Calculated properties

GaNi3 (space group I4/mmm, No. 139), -1.5% uniaxial strain along [110] / SOGGA11 / mean Fermi velocity 1.634 10⁵ m/s / energy relative to the unstrained cell 1.487 meV/atom / uniaxial stress, positive in tension -1.875 GPa